Computed values

Sn2Ge3 (space group Cm) was studied in r2SCAN+rVV10 (remark: doubtful: it includes the strain energy of another functional's geometry), where its E_form equals 0.04 eV/atom.
Within PET-OMat-S (machine-learned potential), MoSn2Te6 (space group R-3, rhombohedral) (remark: doubtful: it includes the strain energy of another functional's geometry) is found to have an E_form of -0.13 eV/atom.
RuNiAl2 (space group P4/mmm) was studied in DFT (LDA), where its E_form equals -0.72 eV/atom.
Nb7MoN8 (space group Pmm2, orthorhombic) was studied in MACE-MPA-0 (machine-learned potential), where its E_form equals -0.96 eV/atom.
SrDy2MnS5 (space group I4/mcm, tetragonal) was studied in DFT-PBE, where its E_form equals -1.98 eV/atom.
Within DFT-PBE, CoAuGa2Al2 (space group R-3m) is found to have an E_form of -0.31 eV/atom.
Within DFT-PBE, V2MnCoP2 (space group R3m, rhombohedral) is found to have an E_form of -0.66 eV/atom.
Within SevenNet-0 (machine-learned potential), β-SrBr2 is found to have an E_form of -2.27 eV/atom. When SrBr2 (α, P4/n) is measured, the formation enthalpy is -718 kJ/mol, or -2.481 eV/atom (298 K).
DyZrV2Ga2 (space group Amm2, orthorhombic) was studied in DFT-PBE, where its E_form equals -0.22 eV/atom.
Within PW91, HfTi2C2N (space group P-3m1, trigonal) (remark: doubtful: it includes the strain energy of another functional's geometry) is found to have an E_form of -1.18 eV/atom.
Within r2SCAN+rVV10, MoTi2Se6 (space group C2/m) is found to have an E_form of -1.01 eV/atom.
LiF (space group Pm-3m) was studied in DFT-r2SCAN, where its E_form equals -2.91 eV/atom. Experiment gives LiF (Fm-3m) a formation enthalpy of -616 kJ/mol, or -3.192 eV/atom (298 K).
Within DFT (LDA), SnBi2S6 (space group R3) (remark: doubtful: it includes the strain energy of another functional's geometry) is found to have an E_form of -0.23 eV/atom.
InGaAl2O6 (space group R3, rhombohedral) was studied in DFT-PBE, where its E_form equals -2.29 eV/atom.
Within MACE-MPA-0+D3(BJ) (machine-learned potential), Sr2CaHf2O7 (space group I4mm, tetragonal) is found to have an E_form of -3.49 eV/atom.
Within DFT-PBE, V2TaNbO8 (space group Pm, monoclinic) (in the ferromagnetic phase) (remark: doubtful: it includes the strain energy of another functional's geometry) is found to have an E_form of -2.51 eV/atom.